Calculated properties

compound, symmetry, system, method, mean outward relaxation of the nearest neighbours around the defect [Å], maximum host-atom displacement Δr_max [Å]
ordered In0.8Ga0.2P0.4As0.6, P1, "neutral phosphorus monovacancy (V_{P}) (next to 1 Ga and 3 In), 30 atoms per supercell", DFT-r2SCAN, -0.196, 0.805